{"compound": "monoclinic Lu2Si2O7", "space_group": "C2/m, No. 12", "method": "r2SCAN", "Θ_D (elastic) [K]": 473.3}
{"compound": "tetragonal Y4Co4Si3Ge", "space_group": "I4mm, No. 107", "method": "LDA", "remark": "doubtful: it includes the strain energy of another functional's geometry", "mixing enthalpy with respect to P4/nmm YCoSi and P4/nmm YCoGe [meV/atom]": 3.723}
{"compound": "trigonal MgO (magnesium oxide)", "space_group": "P3m1, No. 156", "system": "under +3.6% shear between [1-100] and [11-20]", "experimental value": "unstrained MgO (Fm-3m): static permittivity = 10 (298 K)", "method": "r2SCAN", "static relative permittivity": 5.7}
{"compound": "tetragonal Cs2K2Mg4SbAs3", "space_group": "I4mm, No. 107", "system": "(001) in-plane biaxial strain of +1.5%", "method": "PBEsol", "E_strained − E_unstrained [meV/atom]": 2.092, "mean biaxial stress (tension positive) [GPa]": 0.733}